Simulation summary

[HSE06] Ca2PdAu, slab cut parallel to the (110) plane, ca. 10 Å thick, outermost calcium exchanged for scandium: E_vac − EF = 3.4 eV
[SG4] CaMgGa2 (110) [Fm-3m], 12.2 Å thick layer: E_vac − EF = 3.5 eV
[optB86b-vdW] Ir2CoAl4 (0001) [R-3m], 6.6 Å thick layer: E_vac − EF = 4.5 eV
[r2SCAN] Ti2TaNb8, (001) film, about 12 Å thick (on the ordered crystal's own axes), with V for the outermost Nb (remark: doubtful): E_vac − EF = 3.9 eV
[PBEsol] full-Heusler VCo2Ga (110), 8.0 Å thick layer: E_vac − EF = 4.8 eV
[r2SCAN+SOC] Pt2Cu [I4/mmm], (001) surface, 5.6 Å film: E_vac − EF = 5.7 eV
[r2SCAN] CaGaAl2 (001) [Pnma], 16.9 Å thick layer: E_vac − EF = 3.8 eV
[r2SCAN] Ti6Ta2Mo (0001) [P-3], 11.2 Å thick layer: E_vac − EF = 3.4 eV
[MVS] LaZnGa3, (100) film, about 9 Å thick, with In for the outermost Ga: E_vac − EF = 4.1 eV
[r2SCAN+D3(BJ)] C40 VSi2 [P6222], (11-20) surface, 9.8 Å film: E_vac − EF = 4.3 eV; vs experiment: VSi2 (P6222): work function = 3.2 eV (298 K)
[PBEsol] UBi2 (101) [P4/nmm], 7.9 Å thick layer (remark: not the ground state; doubtful): E_vac − EF = 4.4 eV
[HSE06] LuHCl, 2D slab (remark: doubtful): E_vac − EF = 2.9 eV
[r2SCAN+SOC] TaWMo (110) [I4mm], 13.5 Å thick layer: E_vac − EF = 4.7 eV
[PBEsol] NiBiTe (11-20) [P3m1], 16.0 Å thick layer: E_vac − EF = 4.6 eV
[optPBE-vdW] Zr6SiSb2 (10-10) [P-62m], 6.5 Å thick layer: E_vac − EF = 3.9 eV
[vdW-DF2] BaLa8Ir4 (110) [C2/m], 12.3 Å thick layer: E_vac − EF = 1.9 eV
[HSEsol] ScPdSi, slab cut parallel to the (11-20) plane, thickness: approx. 11 Å, indexing: ordered cell, substitution: Ni for outermost Pd: E_vac − EF = 4.2 eV
[r2SCAN] La5As4S (110) [I4/mmm], 12.1 Å thick layer: E_vac − EF = 3.0 eV
[r2SCAN] Ta2Mo5 (10-11) [R-3m], 11.4 Å thick layer: E_vac − EF = 3.9 eV
[PBEsol] TiPd2Sn (100) [I4/mmm], 8.5 Å thick layer: E_vac − EF = 4.5 eV
[r2SCAN] YB2C2 (101) [I4/mcm], 12.7 Å thick layer: E_vac − EF = 3.1 eV
[PBEsol] inverse Heusler Fe2CoAl (110), 9.9 Å thick layer: E_vac − EF = 4.9 eV
[r2SCAN+D3(BJ)] GeSiC (100) [I-4m2], 5.0 Å thick layer: E_vac − EF = 5.1 eV
[LDA] YZrGe, slab cut parallel to the (100) plane, ~8 Å thick, indexed on the ordered crystal's axes: E_vac − EF = 3.6 eV